Zr₅Pt in Cmmm, No. 65; DFT (r2SCAN); reflectivity at 450 nm: 56 %; reflectivity at 550 nm: 57 %; reflectivity at 633 nm: 61 %; reflectivity at 650 nm: 62 %
ZrCr3Ge2 in P63/mmc; DFT (r2SCAN); reflectivity at 450 nm: 50 %; reflectivity at 550 nm: 51 %; reflectivity at 633 nm: 55 %; reflectivity at 650 nm: 56 %
Mn2CoInN in P4/mmm; DFT (r2SCAN); reflectivity at 450 nm: 44 %; reflectivity at 550 nm: 46 %; reflectivity at 633 nm: 48 %; reflectivity at 650 nm: 49 %
VCu2 in I4/mmm; DFT (r2SCAN); reflectivity at 450 nm: 54 %; reflectivity at 550 nm: 52 %; reflectivity at 633 nm: 55 %; reflectivity at 650 nm: 56 %
La3Ir2Ga3 in Cmcm; DFT (r2SCAN); reflectivity at 450 nm: 52 %; reflectivity at 550 nm: 52 %; reflectivity at 633 nm: 53 %; reflectivity at 650 nm: 53 %
ScHfZr₂O in P4/mmm, No. 123; DFT (r2SCAN); reflectivity at 450 nm: 60 %; reflectivity at 550 nm: 58 %; reflectivity at 633 nm: 58 %; reflectivity at 650 nm: 58 %
ScHfN in P3m1; DFT (r2SCAN); reflectivity at 450 nm: 35 %; reflectivity at 550 nm: 41 %; reflectivity at 633 nm: 42 %; reflectivity at 650 nm: 41 %
MgIn4Bi in Cmcm; DFT (r2SCAN); reflectivity at 450 nm: 83 %; reflectivity at 550 nm: 82 %; reflectivity at 633 nm: 82 %; reflectivity at 650 nm: 82 %
Ca₃RhZn₃ in C2/m, No. 12; DFT (r2SCAN); reflectivity at 450 nm: 57 %; reflectivity at 550 nm: 59 %; reflectivity at 633 nm: 62 %; reflectivity at 650 nm: 62 %
Cu₂AuSnSe₄ in I-42m, No. 121; DFT (r2SCAN); reflectivity at 450 nm: 24 %; reflectivity at 550 nm: 22 %; reflectivity at 633 nm: 24 %; reflectivity at 650 nm: 26 %
La4Au in I4/m; DFT (r2SCAN); reflectivity at 450 nm: 64 %; reflectivity at 550 nm: 66 %; reflectivity at 633 nm: 67 %; reflectivity at 650 nm: 67 %
SrGaF6 in R-3m; DFT (r2SCAN); reflectivity at 450 nm: 2 %; reflectivity at 550 nm: 2 %; reflectivity at 633 nm: 14 %; reflectivity at 650 nm: 18 %
La4ScZn in P4/mmm; DFT (r2SCAN); reflectivity at 450 nm: 64 %; reflectivity at 550 nm: 66 %; reflectivity at 633 nm: 66 %; reflectivity at 650 nm: 66 %
Mg₄CuIn₃ in P4/mmm, No. 123; DFT (r2SCAN); reflectivity at 450 nm: 76 %; reflectivity at 550 nm: 86 %; reflectivity at 633 nm: 85 %; reflectivity at 650 nm: 84 %
BaSrAg4 in Immm; DFT (r2SCAN); reflectivity at 450 nm: 55 %; reflectivity at 550 nm: 62 %; reflectivity at 633 nm: 60 %; reflectivity at 650 nm: 60 %
ThCuPO in P4/nmm, No. 129; DFT (r2SCAN); reflectivity at 450 nm: 43 %; reflectivity at 550 nm: 41 %; reflectivity at 633 nm: 43 %; reflectivity at 650 nm: 42 %
TaNiIrAl in F-43m, No. 216; DFT (r2SCAN); reflectivity at 450 nm: 39 %; reflectivity at 550 nm: 49 %; reflectivity at 633 nm: 53 %; reflectivity at 650 nm: 52 %
VMo₂Al in P4₂/mmc, No. 131; DFT (r2SCAN); reflectivity at 450 nm: 57 %; reflectivity at 550 nm: 58 %; reflectivity at 633 nm: 59 %; reflectivity at 650 nm: 59 %
NiAuS₂ in R-3m, No. 166; DFT (r2SCAN); reflectivity at 450 nm: 37 %; reflectivity at 550 nm: 38 %; reflectivity at 633 nm: 35 %; reflectivity at 650 nm: 34 %
YPd₂Zn₂ in I4/mmm, No. 139; DFT (r2SCAN); reflectivity at 450 nm: 47 %; reflectivity at 550 nm: 65 %; reflectivity at 633 nm: 74 %; reflectivity at 650 nm: 75 %
Sr₂Pd₂ZnAl in Ibam, No. 72; DFT (r2SCAN); reflectivity at 450 nm: 52 %; reflectivity at 550 nm: 65 %; reflectivity at 633 nm: 72 %; reflectivity at 650 nm: 71 %
AgAu₁₄Al in P4/mmm, No. 123; DFT (r2SCAN); reflectivity at 450 nm: 43 %; reflectivity at 550 nm: 66 %; reflectivity at 633 nm: 87 %; reflectivity at 650 nm: 88 %
Y2MgRh5B2 in P4/mbm; DFT (r2SCAN); reflectivity at 450 nm: 46 %; reflectivity at 550 nm: 49 %; reflectivity at 633 nm: 53 %; reflectivity at 650 nm: 52 %
EuHgSn in P6₃mc, No. 186; DFT (r2SCAN); reflectivity at 450 nm: 62 %; reflectivity at 550 nm: 65 %; reflectivity at 633 nm: 60 %; reflectivity at 650 nm: 58 %